How well do first-principles methods describe V2CP MAX phase?

Lattice constant a: calculated: r²SCAN 3.069 Å; GGA-PBEsol 3.034 Å | lab: 3.08 Å; 3.077 Å (H-phase); 3.07 Å (MAX phase)
Density: calculated: GGA-PBEsol 5.58 g/cm³; r²SCAN 5.46 g/cm³; r²SCAN+rVV10 5.49 g/cm³; GGA-PBE 5.41 g/cm³ | lab: 5.38 g/cm³ (theoretical density from lattice parameters)
Lattice constant c: calculated: r²SCAN 10.82 Å; GGA-PBEsol 10.81 Å | lab: 10.9 Å